PBEsol gives BaPbZr<sub>2</sub>O<sub>6</sub> (P4/mmm) (remark: doubtful) a conduction-band effective mass of 0.89 m_e.